| formula | symmetry | system | method | result |
|---|---|---|---|---|
| LaIrGe | P2_13 | (001) slab, thickness t = 9.7 Å | HSE06 hybrid DFT | WF 3.47 eV |
| Mo2V2S7Se | P1 | Sb(S) (site 1 of 7), 1/14 substitution | rev-vdW-DF2 | electronic DOS in a window of about ±0.4 eV centered on the Fermi energy 0.546 states/eV per atom |